DFT results

Au-doped Ru(0001) with 0.25 ML Au substituted in the surface layer by r2SCAN+rVV10 (remark: the slab's magnetism may be an artefact; the added element's arrangement is assumed) → d-band centre of top-layer Au relative to the Fermi level -4.36 eV, d-band centre of top-layer Ru relative to the Fermi level -1.57 eV